Computed values

Within r2SCAN-D4//ωB97X-D3(BJ), the gas-phase dissociative ionization e⁻ + ZrCp(NH2)2 → ZrCp(NH2)⁺ + NH2 + 2 e⁻ (remark: not checked against measurements) is found to have a thermodynamic threshold energy at 0 K of 9.96 eV. The reaction BuSH → SBu* + H* (by S-H scission; BuSH = butanethiol) on adsorbate-free (010) face of NiSi (Miller indices referred to the Pnma cell with b shortest) (1.13 nm² surface unit cell) was studied in optB88-vdW//r2SCAN+rVV10 (remark: not checked against measurements; the slab has a lower form), where its reaction energy from the separated reactants to the adsorbed products equals -2.26 eV. the gas-phase reaction ZrCl4 → ZrCl3 + Cl was studied in PBE0-D3(BJ) (remark: not checked against measurements), where its enthalpy of bond dissociation at 298 K equals 473.3 kJ mol⁻¹ and its entropy change of the reaction at 298 K and 1 bar equals 144 J/(mol K). An O atom (in C9H17N2O3Zr; bonded to 2 O) of the adsorbed product of the step O-Zr(C5H5)(NMe2)2* + O3 → O-Zr(C5H5)(NMe2)(NMeCH2-OOOH)* (earlier: ZrCp(NMe2)3 binds at O-H and loses NMe2 as HNMe2) on (101) surface of α-cristobalite SiO<sub>2</sub> with a single-silanol density of 4.9 nm⁻² (adsorbate coverage of 0.61 per nm²) was studied in r2SCAN on r2SCAN+rVV10 geometries (remark: the product may have lower forms; less sure, as electrons probably drifted into a level that the hole pulls down), where its q<sub>Bader</sub>(O) with the core hole (hole charge included) equals 0.01 e and its Bader electrons gained by the adsorbate upon core-hole creation (overestimates the charge transfer) equals 0.11. an isolated pair of neutral O and Xe atoms (lowest electronic state found, relative to the separate atoms) was studied in scalar-relativistic LDA (remark: not checked against measurements), where its interatomic potential energy U(r) at r = 0.2 Å equals 7890.4 eV, its interatomic potential energy U(r) at r = 0.25 Å equals 4860.9 eV, its interatomic potential energy U(r) at r = 0.3 Å equals 3206.4 eV, its interatomic potential energy U(r) at r = 0.35 Å equals 2232.7 eV, its interatomic potential energy U(r) at r = 0.4 Å equals 1603.3 eV and its interatomic potential energy U(r) at r = 0.45 Å equals 1165.5 eV. Within LAK on r2SCAN geometries, an O atom (bonded to 2 Ga and 1 Zn; 3.42 Å from the defect) at interstitial H (charge +1; as a hydroxyl; nearest metals Ga at 2.3 Å, Zn at 2.5 Å, Zn at 2.7 Å, In at 2.8 Å and In at 3.5 Å) in amorphous InGaZnO<sub>4</sub> quenched at 270 K/ps (remark: such values missed their lab check; a learned potential made the glass; includes a lasting rearrangement of the glass) is found to have a nuclear quadrupole coupling constant C_Q of ¹⁷O of 5.29 MHz. Within ωB97X-D3(BJ), gaseous BMe2I⁻ (doublet, anion of: iododimethylborane) (remark: the ion is at best metastable) is found to have a B(center)–C(ligand) distance of 1.598 Å, a r(B-I) of 2.331 Å, a bond angle ∠(C–B–C) of 119 ° and a carbon–boron–iodine angle of 109 °. The point defect Rh<sub>Ga</sub> in gallium nitride (N↑ − N↓ equivalent to 2 μB at q = 0 and 3 μB at q = -1) was studied in DFT (r2SCAN) (remark: such values missed their lab check), where its E<sub>rel</sub> (q = 0, from the q = -1 geometry) equals 0.55 eV, its Huang–Rhys factor in charge state 0, starting from the geometry of charge state -1 equals 12, its effective phonon energy ħΩ in charge state 0, along the 0/-1 configuration coordinate equals 40 meV, its E<sub>rel</sub> (q = -1, from the q = 0 geometry) equals 0.58 eV, its Huang–Rhys factor in charge state -1, starting from the geometry of charge state 0 equals 13 and its effective phonon energy ħΩ in charge state -1, along the 0/-1 configuration coordinate equals 39 meV. tetragonal (P42/nmc) Hf0.5Zr0.5O2 with La on 3.12% of the cation sites, Gd on 3.12% of the cation sites and compensating vacancies on 1.56% of the O sites (stress-free, one quasi-random Hf15Zr15LaGdO63 cell) was studied in r2SCAN+rVV10 (remark: this method missed its lab check; the tetragonal cell is distorted, and is tetragonal only on average; the cell is held, and may deform if free; linear only in small fields), where its tr(ε^S)/3 (static, relative) equals 37.7, its lowest eigenvalue of the clamped static dielectric tensor equals 21.5, its intermediate principal component of the static permittivity tensor (clamped) equals 40.5 and its maximum principal value of the clamped static dielectric tensor (constant strain) equals 51.2. Within r2SCAN+rVV10, the reaction O-H* + Si(OEt)4 → O-Si(OEt)3* + EtOH (first ligand exchange) on hydroxylated monoclinic HfO<sub>2</sub>(-111) with 2.3×10¹⁴ cm⁻² terminal and 2.3×10¹⁴ cm⁻² bridging OH groups (surface cell area 1.31 nm²) is found to have a ZPE correction to the activation barrier, relative to the adsorbed state of -0.10 eV, a zero-point vibrational energy (ZPVE) correction to the TS energy, relative to the separated reactants of -0.08 eV, a change in zero-point energy on adsorption, before reaction of 0.02 eV and a ZPE(separated products) − ZPE(separated reactants) of -0.04 eV. [Ga(C<sub>2</sub>H<sub>8</sub>N<sub>2</sub>)(H<sub>2</sub>O)<sub>4</sub>]3+ + C<sub>2</sub>H<sub>8</sub>N<sub>2</sub> = [Ga(C<sub>2</sub>H<sub>8</sub>N<sub>2</sub>)<sub>2</sub>(H<sub>2</sub>O)<sub>2</sub>]3+ + 2 H<sub>2</sub>O (aqueous) (ligand, in any protonation state: ethylenediamine) was studied in r2SCAN-D4/SMD//B3LYP-D4 with no outer waters (remark: the same calculation in ωB97M-V/SMD missed its lab check; the method's mean absolute error on like measurements is 8.8 log units), where its log K for binding at 25 °C equals 15.8. the reaction 1/2 [Ta(CH3O)5]2(g) + 14 AlH(CH3)2(g) → Al3Ta(s) + 5 Al(CH3O)(CH3)2(g) + 6 Al(CH3)3(g) + 7 H2(g) was studied in optB88-vdW//rev-vdW-DF2 (remark: this method missed its lab check, putting depositions too far uphill), where its electronic energy change of the reaction, ΔE equals -6.59 eV, its thermodynamic driving force as ΔG of reaction at 200 °C, each gas at 1 bar equals -7.51 eV, its thermodynamic driving force as ΔG of reaction at 300 °C, each gas at 1 bar equals -7.76 eV and its thermodynamic driving force as ΔG of reaction at 400 °C, each gas at 1 bar equals -8.01 eV.